DFT results

## 3C-SiC, C–P complex (C$_\text{Si}$–P$_\text{Si}$), 3C polytype, charge state +1, point group Cs
RPBE at r2SCAN's lattice results
average C–C bond length over 4 bonds to the defect C: 1.673 Å
mean P–C distance (defect P to 4 C neighbours): 1.840 Å